Simulation summary

amorphous In-Ga-Zn oxide (In:Ga:Zn = 1:3:6), 11 O atoms (those within 4 Å of the defect) at an O vacancy (charge +2; the missing O was bonded to 1 Ga and 2 Zn; nearest metals Zn at 1.8 Å, Ga at 2.4 Å, Zn at 2.5 Å, Zn at 2.7 Å and Ga at 2.8 Å) by DFT (r2SCAN) (remark: not checked against measurements; a learned potential made the glass; includes a lasting rearrangement of the glass; without the cell's charged background, about 0.2 eV higher per unit of positive charge) → average initial-state O 1s BE shift vs. the same atoms in the defect-free cell 0.14 eV
amorphous In-Ga-Zn oxide (In:Ga:Zn = 2:3:1), 102 O atoms, defect-free, quenched sample 6 by DFT (r2SCAN) (remark: not checked against measurements; a learned potential made the glass) → mean O 1s core-level binding-energy shift in the initial-state approximation for the 5 sites coordinated by 2 Ga and 1 Zn, referenced to the mean of all O sites 0.18 eV, average initial-state O 1s binding energy shift of the 6 atoms coordinated by 3 Ga, relative to the average over all O atoms 0.35 eV, mean O 1s core-level binding-energy shift in the initial-state approximation for the 19 sites coordinated by 2 In and 1 Ga, referenced to the mean of all O sites -0.16 eV, mean O 1s core-level binding-energy shift in the initial-state approximation for the 5 sites coordinated by 2 In and 2 Ga, referenced to the mean of all O sites 0.28 eV, avg. O 1s ΔBE vs. overall mean (initial state, 7 sites bonded to 2 In + 1 Ga + 1 Zn) 0.16 eV, mean O 1s core-level binding-energy shift in the initial-state approximation for the 4 sites coordinated by 3 In and 1 Ga, referenced to the mean of all O sites -0.27 eV
amorphous In-Zn-O with In:Zn = 2:1, 13 O atoms (those within 4 Å of the defect) at an O vacancy (charge +2; the missing O was bonded to 1 In and 3 Zn; nearest metals Zn at 1.8 Å, Zn at 2.0 Å, In at 2.7 Å, Zn at 2.7 Å and In at 3.3 Å) by DFT (r2SCAN) (remark: not checked against measurements; a learned potential made the glass; without the cell's charged background, about 0.2 eV higher per unit of positive charge) → average initial-state O 1s BE shift vs. the same atoms in the defect-free cell 0.27 eV